r2SCAN gives Bi<sub>2</sub>YInO<sub>6</sub> (space group Pc) an onset of the high-absorption region (α ≥ 10/μm) of 3.738 eV, a reflectance at 589 nm of 17.12 %, an index of refraction n for 589 nm light of 2.412, an extinction coefficient κ (λ = 589 nm) of 0.000, an index of refraction n for 193 nm light of 2.143 and an extinction coefficient κ (λ = 193 nm) of 1.489.
HSE06 gives lutetium tungstate (Lu<sub>2</sub>W<sub>3</sub>O<sub>12</sub>) (space group C2/c) an onset of the high-absorption region (α ≥ 10/μm) of 5.439 eV, a reflectance at 589 nm of 12.62 %, an index of refraction n for 589 nm light of 2.102, an extinction coefficient κ (λ = 589 nm) of 0.000, an index of refraction n for 193 nm light of 2.644 and an extinction coefficient κ (λ = 193 nm) of 1.067.
optB88-vdW predicts that sodium metathioantimonite (NaSbS<sub>2</sub>) (space group C2/m) has an onset of the high-absorption region (α ≥ 10/μm) of 2.196 eV, a reflectance at 589 nm of 38.10 %, an index of refraction n for 589 nm light of 4.183, an extinction coefficient κ (λ = 589 nm) of 0.409, an index of refraction n for 193 nm light of 0.662 and an extinction coefficient κ (λ = 193 nm) of 1.340.
HSE06+D3 predicts that MgAsSe3 (space group R-3) has an onset of the high-absorption region (α ≥ 10/μm) of 2.805 eV, a reflectance at 589 nm of 22.97 %, an index of refraction n for 589 nm light of 2.841, an extinction coefficient κ (λ = 589 nm) of 0.000, an index of refraction n for 193 nm light of 2.397 and an extinction coefficient κ (λ = 193 nm) of 1.512.
PBEsol gives Al<sub>2</sub>TaNbO<sub>8</sub> (space group P2) an onset of the high-absorption region (α ≥ 10/μm) of 3.813 eV, a reflectance at 589 nm of 17.02 %, an index of refraction n for 589 nm light of 2.405, an extinction coefficient κ (λ = 589 nm) of 0.000, an index of refraction n for 193 nm light of 1.767 and an extinction coefficient κ (λ = 193 nm) of 0.975.
TASK gives gold at the silicon position (Au<sub>Si</sub>) (site 2 of 4) in silicon(IV) oxide (SiO<sub>2</sub>) (space group P1) (1 out of 8) an onset of the high-absorption region (α ≥ 10/μm) of 3.691 eV, a reflectance at 589 nm of 5.742 %, an index of refraction n for 589 nm light of 1.629, an extinction coefficient κ (λ = 589 nm) of 0.032, an index of refraction n for 193 nm light of 1.365 and an extinction coefficient κ (λ = 193 nm) of 0.127.
PBEsol predicts that SnSiC<sub>4</sub>N<sub>8</sub> (space group P-43m) has an onset of the high-absorption region (α ≥ 10/μm) of 4.601 eV, a reflectance at 589 nm of 6.781 %, an index of refraction n for 589 nm light of 1.704, an extinction coefficient κ (λ = 589 nm) of 0.000, an index of refraction n for 193 nm light of 0.934 and an extinction coefficient κ (λ = 193 nm) of 1.008.
r2SCAN0 gives Mg2CuF8 (space group C2/m) an onset of the high-absorption region (α ≥ 10/μm) of 2.417 eV, a reflectance at 589 nm of 15.75 %, an index of refraction n for 589 nm light of 2.221, an extinction coefficient κ (λ = 589 nm) of 0.412, an index of refraction n for 193 nm light of 0.565 and an extinction coefficient κ (λ = 193 nm) of 1.055.
HSE06 gives CsNa<sub>2</sub>AgO<sub>2</sub> (space group Fmmm) an onset of the high-absorption region (α ≥ 10/μm) of 4.017 eV, a reflectance at 589 nm of 9.948 %, an index of refraction n for 589 nm light of 1.921, an extinction coefficient κ (λ = 589 nm) of 0.000, an index of refraction n for 193 nm light of 1.910 and an extinction coefficient κ (λ = 193 nm) of 1.366.
HSE06 gives MgZn<sub>2</sub>Se<sub>2</sub>Te (space group Cm) an onset of the high-absorption region (α ≥ 10/μm) of 3.785 eV, a reflectance at 589 nm of 18.80 %, an index of refraction n for 589 nm light of 2.531, an extinction coefficient κ (λ = 589 nm) of 0.003, an index of refraction n for 193 nm light of 2.292 and an extinction coefficient κ (λ = 193 nm) of 2.218.
r2SCAN gives AlIn<sub>5</sub>Ga<sub>6</sub>O<sub>18</sub> (space group P1) an onset of the high-absorption region (α ≥ 10/μm) of 3.854 eV, a reflectance at 589 nm of 8.864 %, an index of refraction n for 589 nm light of 1.848, an extinction coefficient κ (λ = 589 nm) of 0.000, an index of refraction n for 193 nm light of 1.770 and an extinction coefficient κ (λ = 193 nm) of 0.463.
rev-vdW-DF2 predicts that AgGaP<sub>2</sub>SeS<sub>5</sub> (space group P1) has an onset of the high-absorption region (α ≥ 10/μm) of 2.422 eV, a reflectance at 589 nm of 30.14 %, an index of refraction n for 589 nm light of 3.422, an extinction coefficient κ (λ = 589 nm) of 0.200, an index of refraction n for 193 nm light of 2.424 and an extinction coefficient κ (λ = 193 nm) of 2.138.
HSE06 gives Ti2Pt2InSb (space group I-42d) an onset of the high-absorption region (α ≥ 10/μm) of 2.014 eV, a reflectance at 589 nm of 51.13 %, an index of refraction n for 589 nm light of 5.897, an extinction coefficient κ (λ = 589 nm) of 0.832, an index of refraction n for 193 nm light of 1.974 and an extinction coefficient κ (λ = 193 nm) of 2.466.
HSE06 predicts that Ba<sub>2</sub>CuAg<sub>3</sub>O<sub>4</sub> (space group C2/m) has an onset of the high-absorption region (α ≥ 10/μm) of 3.591 eV, a reflectance at 589 nm of 15.63 %, an index of refraction n for 589 nm light of 2.308, an extinction coefficient κ (λ = 589 nm) of 0.000, an index of refraction n for 193 nm light of 1.858 and an extinction coefficient κ (λ = 193 nm) of 1.381.
optB86b-vdW predicts that BeHg2PbS4 (space group P-42m) has an onset of the high-absorption region (α ≥ 10/μm) of 1.534 eV, a reflectance at 589 nm of 33.73 %, an index of refraction n for 589 nm light of 3.616, an extinction coefficient κ (λ = 589 nm) of 0.720, an index of refraction n for 193 nm light of 1.703 and an extinction coefficient κ (λ = 193 nm) of 1.618.
HSE06 predicts that Mg<sub>2</sub>Hg<sub>3</sub>SSe<sub>4</sub> (space group Cm) has an onset of the high-absorption region (α ≥ 10/μm) of 2.291 eV, a reflectance at 589 nm of 22.72 %, an index of refraction n for 589 nm light of 2.749, an extinction coefficient κ (λ = 589 nm) of 0.417, an index of refraction n for 193 nm light of 2.466 and an extinction coefficient κ (λ = 193 nm) of 1.345.